DFT results

Ca2PbSnO6 (R3), no spin by r2SCAN -> modulus of rigidity 55 GPa, Young's modulus 144 GPa
tetragonal Ti$_{5}$MoSb$_{2}$ (P4$_{2}$/mcm) by r2SCAN -> modulus of rigidity 50 GPa, Young's modulus 134 GPa
monoclinic CrGe (chromium monogermanide) (C2/m) by r2SCAN -> modulus of rigidity 80.6 GPa, Young's modulus 180 GPa
cubic TmPdPtSn (F-43m) by PBE -> modulus of rigidity 20.1 GPa, Young's modulus 57 GPa
tetragonal NaNi$_{2}$As$_{2}$ (I4/mmm) by r2SCAN -> modulus of rigidity 33 GPa, Young's modulus 86 GPa
rhombohedral Fe$_{3}$NiSi$_{4}$ (R3) by r2SCAN -> modulus of rigidity 137 GPa, Young's modulus 341 GPa
V3Ga (Fm-3m) by PBE -> modulus of rigidity 53 GPa, Young's modulus 143 GPa
monoclinic Ge$_{3}$O$_{4}$F$_{4}$ (Pm) by r2SCAN+rVV10 -> modulus of rigidity 30 GPa, Young's modulus 74.7 GPa
rhombohedral NaSbF$_{6}$ (sodium hexafluoroantimonate) (R-3) by r2SCAN -> modulus of rigidity 9.5 GPa, Young's modulus 21 GPa
orthorhombic SrV$_{2}$O$_{6}$ (strontium metavanadate) (Cmce) by r2SCAN+rVV10 -> modulus of rigidity 17 GPa, Young's modulus 41 GPa
tetragonal Ni$_{7}$Te$_{4}$ (P-4m2) by r2SCAN -> modulus of rigidity 39 GPa, Young's modulus 106 GPa
hexagonal Li$_{2}$Ir (P6$_{3}$/mmc) by r2SCAN -> modulus of rigidity 27 GPa, Young's modulus 73 GPa